Zr2Ti2BiSb in I4mm was studied in DFT (PBEsol), where its elastic constant C33 equals 193.6 GPa, its elastic constant C44 equals 27.78 GPa, its Poisson's ratio (Hill average) equals 0.340, its longitudinal speed of sound in a polycrystal equals 4.646 km/s, its transverse speed of sound in a polycrystal equals 2.288 km/s and its elastic Debye temperature equals 279.1 K.
V3P in I-4 was studied in DFT (PBEsol), where its elastic constant C33 equals 387.9 GPa, its elastic constant C44 equals 105.6 GPa, its Poisson's ratio (Hill average) equals 0.295, its longitudinal speed of sound in a polycrystal equals 7.670 km/s, its transverse speed of sound in a polycrystal equals 4.136 km/s and its elastic Debye temperature equals 592.5 K.
Ti4NiGaN2 in P-6m2 was studied in DFT (PBEsol), where its elastic constant C33 equals 320.5 GPa, its elastic constant C44 equals 80.07 GPa, its Poisson's ratio (Hill average) equals 0.287, its longitudinal speed of sound in a polycrystal equals 7.155 km/s, its transverse speed of sound in a polycrystal equals 3.914 km/s and its elastic Debye temperature equals 565.8 K.
Within DFT (PBEsol), Ta3NbRu4 in P4/mmm is found to have an elastic constant C33 of 355.0 GPa, an elastic constant C44 of 77.01 GPa and a Poisson's ratio (Hill average) of 0.353.
YGa2 in P6/mmm was studied in DFT (PBEsol), where its elastic constant C33 equals 103.9 GPa, its elastic constant C44 equals 63.37 GPa, its Poisson's ratio (Hill average) equals 0.203, its longitudinal speed of sound in a polycrystal equals 5.093 km/s, its transverse speed of sound in a polycrystal equals 3.107 km/s and its elastic Debye temperature equals 375.1 K.
AgFeI4 in I-4 was studied in DFT (PBEsol) (remark: not the ground state), where its elastic constant C33 equals 15.01 GPa, its elastic constant C44 equals 6.71 GPa, its largest spin moment on one atom equals 3.477 μB and its Poisson's ratio (Hill average) equals 0.262.
Cs4BeAs2 in R-3m was studied in r2SCAN meta-GGA, where its elastic constant C33 equals 32.09 GPa, its elastic constant C44 equals 4.39 GPa, its Poisson's ratio (Hill average) equals 0.308, its longitudinal speed of sound in a polycrystal equals 2.417 km/s, its transverse speed of sound in a polycrystal equals 1.272 km/s and its elastic Debye temperature equals 120.5 K.
TiNi4P2 in P4_2/mnm was studied in DFT (PBEsol), where its elastic constant C33 equals 311.1 GPa, its elastic constant C44 equals 99.46 GPa, its Poisson's ratio (Hill average) equals 0.332, its longitudinal speed of sound in a polycrystal equals 6.748 km/s, its transverse speed of sound in a polycrystal equals 3.385 km/s and its elastic Debye temperature equals 502.3 K.
Within DFT (PBEsol), YCoSi in P4/nmm is found to have an elastic constant C33 of 111.2 GPa, an elastic constant C44 of 61.99 GPa, a Poisson's ratio (Hill average) of 0.267, a longitudinal speed of sound in a polycrystal of 5.545 km/s, a transverse speed of sound in a polycrystal of 3.126 km/s and an elastic Debye temperature of 403.9 K.
Within r2SCAN meta-GGA, Ti4CrGe3 in I4/mcm is found to have an elastic constant C33 of 307.1 GPa, an elastic constant C44 of 67.87 GPa, a Poisson's ratio (Hill average) of 0.269, a longitudinal speed of sound in a polycrystal of 6.542 km/s, a transverse speed of sound in a polycrystal of 3.679 km/s and an elastic Debye temperature of 494.0 K.
Y3Ru2Au in P4/mmm was studied in DFT (PBEsol), where its elastic constant C33 equals 158.7 GPa, its elastic constant C44 equals 40.62 GPa, its Poisson's ratio (Hill average) equals 0.327, its longitudinal speed of sound in a polycrystal equals 4.326 km/s, its transverse speed of sound in a polycrystal equals 2.193 km/s and its elastic Debye temperature equals 269.5 K.
Within DFT (PBEsol), RuIrO4 in I4_1md is found to have an elastic constant C33 of 634.9 GPa, an elastic constant C44 of 114.8 GPa, a Poisson's ratio (Hill average) of 0.342, a longitudinal speed of sound in a polycrystal of 6.734 km/s, a transverse speed of sound in a polycrystal of 3.303 km/s and an elastic Debye temperature of 506.0 K.